Computed values

1. orthorhombic NbMo2Pt2Al4 in #21, at 4 GPa: HSE03 cell volume per atom 15.1 Å³ per atom